compound	symmetry	case	functional	remark	ionisation energy [eV]
ordered Mg0.2Cd0.8O	-	(001)-oriented film, thickness ~9 Å, Ca replacing the outermost Cd atoms	LDA	-	4.4
(001) PbO2 surface	Pnma	thickness t = 5.6 Å	AM05	-	7.0
(11-20) Th2N2Se surface	P-3m1	thickness t = 6.0 Å	r²SCAN+SOC	-	3.9
BSe	-	C substituting for B in a sheet, 1 in 32	HSE06	-	3.3
(010) ordered NaCl0.8Br0.2 surface	C2/m	thickness t = 4.0 Å	HSE06	-	7.2
(010) Ti2Se3 surface	P2_1/m	thickness t = 7.0 Å	LDA	-	5.1
ordered In0.5Ga0.5Te	P-3m1	ultrathin sheet, 3-layer slab	r²SCAN+D3(BJ)	doubtful	5.1
(100) ordered Ga0.5Al0.5N surface	Pna2_1	thickness t = 8.2 Å	WC	-	5.7
SrLaAuGe	F-43m	(110) surface, 5.3 Å film	HISS+SOC	-	3.1
(100) SnMgNa2Se4 surface	I-4	thickness t = 6.9 Å	PBEsol	-	5.7
(010) Cu2LaF6 surface	C2/m	thickness t = 8.1 Å	PBEsol	-	5.3
PtHf4S10	C2/m	ultrathin sheet, 2-layer slab	SCAN+rVV10	-	6.6
YAl3O6	C2/c	(001) surface, 10.2 Å film	r²SCAN+D3(BJ)-ATM	-	6.5
(110) Bi2Ba4S surface	C2/m	thickness t = 8.9 Å	PBEsol	-	2.9
BaLaNO	Pca21	(100) surface, 11.1 Å film	r²SCAN+D3(BJ)	-	2.0
(010) LaO2 surface	C2/m	thickness t = 10.2 Å	r2SCAN	-	3.8
(001) Nb4GeSe8 surface	F-43m	thickness t = 10.4 Å	HSE06	-	5.1
Li2ZrO3	Cmmm	(100) surface, 8.4 Å film	HSE06	-	6.7
CsVCl6	F-43m	(110) surface, 17.7 Å film	BEEF-vdW	-	7.4
(11-20) anti-CdCl2-type Cs2O surface	-	thickness t = 6.2 Å	r2SCAN	-	2.3
(11-20) ordered Na0.5Li0.5BeAs surface	P-3m1	thickness t = 7.6 Å	PBEsol	-	4.5
TeSe2	C2	sheet, 3 layers	r²SCAN+D3(BJ)	-	5.3
AuCsTe	-	(001)-oriented film, thickness ~14 Å, K replacing the outermost Cs atoms	r2SCAN	-	4.1
(100) SnPb4Te5 surface	I4/mmm	thickness t = 9.1 Å	HSE03	-	4.7